First-principles data

orthorhombic MoGeSi [#62], -1.2% (001) biaxial strain by DFT-PBEsol => density of states within about 0.4 eV of the Fermi level 0.126 states/eV per atom, energy relative to the unstrained cell 5.593 meV/atom, mean in-plane stress, positive in tension -5.031 GPa
trigonal FeMo2 [#164], P-3m1 configuration, 50% heteroatomic pairs by MS2 => density of states within about 0.4 eV of the Fermi level 0.724 states/eV per atom, spin polarisation near the Fermi level 12.41 %, largest spin moment on one atom 2.533 μB, energy relative to the P-3m1 order with 67% unlike pairs 31.58 meV/atom